Computed values

Crystal	Functional	Remark	Result
reaction SiICH2CHCH2(a) → SiCH2CHCH2(a) + I(a) on δ-Ni2Si(100), Ni termination, b < a < c axis convention	rev-vdW-DF2	-	Si-I distance in the transition state (breaking bond) 2.90 Å; magnitude of the transition state's imaginary frequency (rigid slab) 25 cm-1; net Bader charge on the adsorbate in the transition state 0.08 e; zero-point correction to the forward barrier -0.01 eV
SiI2OH* → SiIOH* + I* on the Si-terminated tetragonal WSi2(112) surface	rev-vdW-DF2	the saddle has no imaginary mode on a rigid slab	Si-I distance in the transition state (breaking bond) 3.15 Å; net Bader charge on the adsorbate in the transition state -0.36 e; zero-point correction to the forward barrier 0.00 eV
the reaction SiFI* → SiF* + I* on Si-terminated PtSi(011) (axes b < a < c)	rev-vdW-DF2	-	Si-I distance in the transition state (breaking bond) 2.93 Å; magnitude of the transition state's imaginary frequency (rigid slab) 19 cm-1; net Bader charge on the adsorbate in the transition state 0.14 e; zero-point correction to the forward barrier -0.01 eV
SiBrI* dissociation into SiBr* and I* on the Si-terminated C49-TiSi2(021) surface (a < c < b)	rev-vdW-DF2	the saddle has no imaginary mode on a rigid slab	Si-I distance in the transition state (breaking bond) 3.21 Å; net Bader charge on the adsorbate in the transition state -0.46 e; zero-point correction to the forward barrier 0.00 eV
the reaction SiClI* → SiCl* + I* on Si-terminated ZrSi2(021) (axes c < a < b)	rev-vdW-DF2	-	Si-I distance in the transition state (breaking bond) 3.01 Å; magnitude of the transition state's imaginary frequency (rigid slab) 54 cm-1; net Bader charge on the adsorbate in the transition state -0.55 e; zero-point correction to the forward barrier -0.01 eV
SiCl3I* → SiCl3* + I* on the Si-terminated tetragonal MoSi2(112) surface	rev-vdW-DF2	-	Si-I distance in the transition state (breaking bond) 2.55 Å; magnitude of the transition state's imaginary frequency (rigid slab) 86 cm-1; net Bader charge on the adsorbate in the transition state -0.26 e; zero-point correction to the forward barrier -0.02 eV
SiH2I2* → SiH2I* + I* on the Si-terminated Mo3Si(110) surface	rev-vdW-DF2	it probably has a faster way to split	Si-I distance in the transition state (breaking bond) 2.93 Å; magnitude of the transition state's imaginary frequency (rigid slab) 44 cm-1; net Bader charge on the adsorbate in the transition state -0.55 e; zero-point correction to the forward barrier -0.02 eV
the reaction SiI2CH3* → SiICH3* + I* on Cu(111)	rev-vdW-DF2	the saddle is mainly another motion than the bond's breaking; further bonds break past the saddle	Si-I distance in the transition state (breaking bond) 2.87 Å; magnitude of the transition state's imaginary frequency (rigid slab) 75 cm-1; net Bader charge on the adsorbate in the transition state -0.23 e; zero-point correction to the forward barrier -0.01 eV
SiI3CH3(ads) → SiI2CH3(ads) + I(ads) on TiSi(210) (Si termination, b < c < a setting)	rev-vdW-DF2	the saddle is mainly another motion than the bond's breaking	Si-I distance in the transition state (breaking bond) 2.99 Å; magnitude of the transition state's imaginary frequency (rigid slab) 16 cm-1; net Bader charge on the adsorbate in the transition state -0.80 e; zero-point correction to the forward barrier 0.00 eV
surface reaction SiIOCH(CH2N(CH3)2)(CH3)(ads) → SiOCH(CH2N(CH3)2)(CH3)(ads) + I(ads) on NiSi2(111) with Si termination	rev-vdW-DF2	close to its periodic image, so may depend on the cell's size	Si-I distance in the transition state (breaking bond) 2.80 Å; magnitude of the transition state's imaginary frequency (rigid slab) 22 cm-1; net Bader charge on the adsorbate in the transition state -0.17 e; zero-point correction to the forward barrier -0.02 eV
the reaction SiI2N(C(CH3)(NCH3))(CH3)* → SiIN(C(CH3)(NCH3))(CH3)* + I* on Ni/Si-terminated NiSi(111)	rev-vdW-DF2	-	Si-I distance in the transition state (breaking bond) 2.96 Å; magnitude of the transition state's imaginary frequency (rigid slab) 45 cm-1; net Bader charge on the adsorbate in the transition state -1.45 e; zero-point correction to the forward barrier -0.01 eV